The (0001) surface of Bi3SbTe6 (R3m) was studied in r2SCAN, where its E_surf equals 0.04 J/m2.